Calculations on an O atom (neighbours In at 2.06 Å (which has 5 O), In at 2.06 Å (5 O), In at 2.10 Å (5 O); 3.3 Å from the defect) at an O vacancy (charge 0; the missing O was bonded to 2 In and 1 Ga; nearest metals Ga at 1.6 Å, In at 1.7 Å, In at 2.5 Å, In at 3.5 Å and In at 3.5 Å) in InGaZnO4 (amorphous, quench rate = 270 K/ps) with DFT (r2SCAN) (remark: such values missed their lab check; a learned potential made the glass) yield a ¹⁷O quadrupole coupling C_Q (eQV_zz/h) of 3.86 MHz and an EFG asymmetry parameter η of 0.50.
With HISS, we obtain for Br on the O site in low quartz (silicon dioxide) (net spin moment: 0 μB for charge +1, 1 μB for charge 0) (remark: one vibration describes it poorly; such barriers missed their lab check, and real ones can be far lower) a classical hole trapping barrier from configuration-coordinate potential energy curves, defect charge 0 before capture of 2.49 eV.